Simulation summary

crystal	symmetry	case	theory	remark	result
bare Si(100), with buckled dimers (p(2×2))	-	C atom (bonded to 2 H and O, and to Si of the surface) of intact adsorbed HCHO, coverage 0.85 per nm²	r2SCAN on r2SCAN+rVV10 geometries	-	Bader effective charge of carbon in the ground state -0.20 e; Q_Bader of C (final state, incl. core-hole charge) -0.81 e; change in adsorbate Bader electron population from the ground state to the core-hole state (overestimates electron transfer) 0.38
adsorbed Ta(CH3OH)(NH) on ε-TaN(10-11) (N termination)	-	-	optB88-vdW//rev-vdW-DF2	the same calculation in rev-vdW-DF2 missed its lab check	formation energy relative to Ta(s), CH4(g), H2O(g), NH3(g) and H2(g) -0.94 eV
tetragonal GeLaRu	No. 129	r2SCAN-optimized geometry	LAK + Boltzmann transport with a constant mean free path	not checked against measurements	Δρ⊥/ρ0 (orbital, averaged over three axes, Bλ = 100 T·nm) 0.93 %; Δρ⊥/ρ0 (orbital, averaged over three axes, Bλ = 1000 T·nm) 27 %; longitudinal Lorentz-force magnetoresistance Δρ/ρ0 (three-axis mean, B × mean free path = 100 T nm) 0.74 %; longitudinal Lorentz-force magnetoresistance Δρ/ρ0 (three-axis mean, B × mean free path = 1000 T nm) 15 %
adsorbate-free W(110)	-	surface W atom (bonded to 10 W, and to C and F of the adsorbate; 0.2 Å above the adsorbate-free surface's top heavy atom; one of 2 alike) beside reacted hexafluorobutadiene (split into 3 × F (on W) and C4F3 (on W)), at a coverage of 0.88/nm²	RPBE ΔSCF on r2SCAN+rVV10 geometries	its lab check passed, but had no case like this; other products may be lower	EB(W 4f7/2) (EF = 0, calibrated to one experimental line) 31.48 eV; EB(W 4f7/2) − EB(substrate W 4f7/2) 0.09 eV